1. Cu5Co3O8 in R-3m, No. 166: r2SCAN meta-GGA maximum local magnetic moment 0.90 μ_B, spontaneous magnetization 0.00 T, magnetic energy difference ΔE = E_other − EFM (lowest-energy other order) -37 meV per magnetic atom
2. Mg2C in Fm-3m, no spin: r2SCAN meta-GGA volume 13.3 Å3/atom